Calculated properties

monoclinic CsBa2Br5 (cesium barium bromide) (space group P2_1/c, no. 14); r²SCAN+rVV10; Bader volume averaged over Cs sites: 38.3 Å^3; Bader volume averaged over Ba sites: 27.2 Å^3; Bader volume averaged over Br sites: 40.1 Å^3
Cs2KGaAs2 (space group Ibam); r²SCAN+rVV10; Bader volume averaged over Cs sites: 41.5 Å^3; Bader volume averaged over K sites: 21.0 Å^3; Bader volume averaged over Ga sites: 17.0 Å^3; Bader volume averaged over As sites: 40.9 Å^3
tetragonal LaZnBiO (lanthanum zinc bismuth oxide) (space group P4/nmm, no. 129); DFT-r2SCAN; Bader volume averaged over La sites: 21.0 Å^3; Bader volume averaged over Zn sites: 17.0 Å^3; Bader volume averaged over Bi sites: 37.3 Å^3; Bader volume averaged over O sites: 14.2 Å^3
CoP2O6 (space group C2/c); r²SCAN+U; Bader volume averaged over Co sites: 9.1 Å^3; Bader volume averaged over P sites: 2.8 Å^3; Bader volume averaged over O sites: 15.3 Å^3
C4H10ClN (space group Pnma); r²SCAN+rVV10; Bader volume averaged over C sites: 8.5 Å^3; Bader volume averaged over H sites: 6.1 Å^3; Bader volume averaged over N sites: 11.4 Å^3; Bader volume averaged over Cl sites: 35.0 Å^3
NbCuGe (space group P4/nmm); DFT-r2SCAN; Bader volume averaged over Nb sites: 15.5 Å^3; Bader volume averaged over Cu sites: 11.9 Å^3; Bader volume averaged over Ge sites: 16.8 Å^3
LiTlCuF6 (space group C2/c); r²SCAN+U; Bader volume averaged over Li sites: 2.8 Å^3; Bader volume averaged over Tl sites: 15.0 Å^3; Bader volume averaged over Cu sites: 8.6 Å^3; Bader volume averaged over F sites: 13.6 Å^3
NaScVF6 (space group P42nm); r²SCAN+U; Bader volume averaged over Na sites: 7.7 Å^3; Bader volume averaged over Sc sites: 8.2 Å^3; Bader volume averaged over V sites: 10.7 Å^3; Bader volume averaged over F sites: 15.2 Å^3
trigonal Rb3Ag(SeO4)2 (space group P-3m1, no. 164); DFT-r2SCAN; Bader volume averaged over Rb sites: 24.9 Å^3; Bader volume averaged over Ag sites: 18.5 Å^3; Bader volume averaged over Se sites: 8.4 Å^3; Bader volume averaged over O sites: 16.9 Å^3
monoclinic Cs3LaCe2Te6 (cesium lanthanum cerium telluride) (space group C2/m, no. 12); r²SCAN+rVV10; Bader volume averaged over Cs sites: 41.1 Å^3; Bader volume averaged over La sites: 24.0 Å^3; Bader volume averaged over Ce sites: 23.3 Å^3; Bader volume averaged over Te sites: 52.2 Å^3
rhombohedral LuBr3 (lutetium bromide) (space group R-3, no. 148); r²SCAN+rVV10; Bader volume averaged over Lu sites: 13.9 Å^3; Bader volume averaged over Br sites: 38.3 Å^3
cubic Cs2CaSnF6 (cesium calcium tin fluoride) (space group Fm-3m, no. 225); DFT-r2SCAN; Bader volume averaged over Cs sites: 34.3 Å^3; Bader volume averaged over Ca sites: 11.5 Å^3; Bader volume averaged over Sn sites: 18.7 Å^3; Bader volume averaged over F sites: 16.6 Å^3
CaLa3Ge2 (space group Pmc21); DFT-r2SCAN; Bader volume averaged over Ca sites: 16.6 Å^3; Bader volume averaged over La sites: 28.5 Å^3; Bader volume averaged over Ge sites: 39.0 Å^3
monoclinic K(HF)(H2PO4) (space group P2_1/c, no. 14); DFT-r2SCAN; Bader volume averaged over K sites: 19.9 Å^3; Bader volume averaged over H sites: 1.2 Å^3; Bader volume averaged over P sites: 2.9 Å^3; Bader volume averaged over O sites: 18.0 Å^3; Bader volume averaged over F sites: 18.6 Å^3
tetragonal YAg2Zn2 intermetallic (space group I4/mmm, no. 139); DFT-r2SCAN; Bader volume averaged over Y sites: 17.3 Å^3; Bader volume averaged over Ag sites: 21.1 Å^3; Bader volume averaged over Zn sites: 18.2 Å^3
monoclinic Ba3Rh2Sn4 intermetallic (space group C2/m, no. 12); DFT-r2SCAN; Bader volume averaged over Ba sites: 29.1 Å^3; Bader volume averaged over Rh sites: 24.6 Å^3; Bader volume averaged over Sn sites: 33.6 Å^3